DFT results

Within HISS, nitrogen substituting for oxygen in amorphous indium zinc oxide with In:Zn = 2:1 (parent site O, CN = 4: Zn 2.09 Å, In 2.15 Å, In 2.17 Å, In 2.21 Å, Fermi level: CBM, references: ½N$_2$, ½O$_2$) (remark: a learned potential made the glass; not checked against measurements, and a related check on crystals missed; one site in one model) is found to have a formation energy (charge +1) of 5.13 eV and a formation energy (charge -1) of 4.00 eV. Ru(cyclo[C(CHCH3)CHCHCHCH])(dmpd) adsorbed on Ru(0001) (dmpd: 2,4-dimethylpentadienyl) was studied in rev-vdW-DF2 (remark: this method missed its lab check), where its formation energy (against Ru(s), CH4(g) and H2(g)) equals 10.48 eV. interstitial O near the interface of SiO2 on Si3N4 (1.9 Å into the amorphous SiO2 from interface 1, bonded to 2 Si at charge +2, bonded to 2 Si at charge -2, Fermi level at the VBM of amorphous Si3N4, against O2 molecules) was studied in DFT (r2SCAN) (remark: one site in one model; includes a wider rearrangement of the stack; the defect moves or rebonds away from this site; not converged with the cell's size; not checked against measurements), where its formation energy (charge +2) equals -0.87 eV and its formation energy (charge +1) equals -1.23 eV. Within optB88-vdW//rev-vdW-DF2, IrH(PF$_3$)/IrSi(011), Si-terminated, axes b < a < c (remark: the same calculation in rev-vdW-DF2 missed its lab check) is found to have a formation energy (against Ir(s), HF(g), PH3(g) and H2(g)) of -3.25 eV. Within r2SCAN+rVV10//rev-vdW-DF2, the PF$_2$/Ir(111) adsorption system (remark: the same calculation in rev-vdW-DF2 missed its lab check) is found to have a formation energy (against HF(g), PH3(g) and H2(g)) of -3.46 eV. interstitial O in amorphous In-Ga oxide (In:Ga = 2:1) (at a site where it rests at charge 0 as a peroxide ion, with O bonded to In at 2.14 Å, In at 2.15 Å, and O bonded to In at 2.27 Å, In at 2.28 Å, In at 2.63 Å, Fermi level at the conduction band minimum, against ½O2) was studied in hybrid DFT (HSE06) (remark: a learned potential made the glass; not checked against measurements, and a related check on crystals missed; a single hole may be bound too weakly; one site in one model; a lower form of another sort isn't counted), where its formation energy (charge -1) equals 0.76 eV. interstitial chlorine in amorphous indium zinc oxide (In:Zn = 1:2) (at a site where it rests at charge -1 as a chloride ion, with Cl bonded to Zn at 2.47 Å, Zn at 2.50 Å, Zn at 2.61 Å, In at 2.65 Å, Fermi level at the conduction band minimum, against ½Cl2) was studied in HISS (remark: a learned potential made the glass; not checked against measurements; one site in one model), where its formation energy (charge -1) equals -1.65 eV. interstitial O$_2$ in a-InGaZnO with In:Ga:Zn = 3:1:1 (adjacent to a void, where the charge 0 state is a triplet O$_2$ molecule with no metal bound to either O, Fermi energy at the conduction band edge, relative to gaseous O$_2$) was studied in HSE06 (relaxed in HSE06) (remark: a learned potential made the glass; not checked against measurements, and a related check on crystals missed; without dispersion; one site in one model), where its formation energy (charge 0) equals 0.89 eV, its formation energy (charge -1) equals 1.03 eV and its formation energy (charge -2) equals 0.84 eV. CCHC adsorbed on Rh(111) precovered with 4.0 CO per nm² (1.01 nm² cell) was studied in RPBE//rev-vdW-DF2 (remark: the same calculation in rev-vdW-DF2 missed its lab check on clean surfaces), where its formation energy (against CH4(g) and H2(g)) equals 4.94 eV and its change in adsorption energy from the clean surface (positive if weaker) equals 0.05 eV. Within RPBE//rev-vdW-DF2, SiH$_3$SiHSiH$_3$* on Si-terminated C54-TiSi$_2$(111) precovered by Cl* at 10.3 nm⁻² (lateral cell area: 1.36 nm²) (remark: the same calculation in rev-vdW-DF2 missed its lab check on clean surfaces; the surface itself rearranges; the layer rearranges into a higher form than its reference, and a lower one may exist; an adsorbed state may be short-lived; the layer has a lower arrangement that the search missed; may include a further rebuilding of the surface) is found to have a formation energy (against SiH4(g) and H2(g)) of 1.36 eV and a change in adsorption energy from the clean surface (positive if weaker) of 1.10 eV. Within RPBE//rev-vdW-DF2, CH$_2$C(CH$_2$)NH/NiSi(010) (Ni/Si-terminated, axis convention b < a < c) (remark: the same calculation in rev-vdW-DF2 missed its lab check) is found to have a formation energy (against CH4(g), NH3(g) and H2(g)) of 3.16 eV. an O vacancy near the interface of amorphous Al2O3 on amorphous InGaZnO4 (1.4 Å into the amorphous Al2O3 from interface 2, at a site bonded to 3 Al, Fermi level at the VBM of amorphous InGaZnO4, against O2 molecules) was studied in hybrid DFT (HSE06) (remark: one site in one model; not checked against measurements), where its formation energy (charge +1) equals 3.98 eV and its formation energy (charge 0) equals 6.59 eV.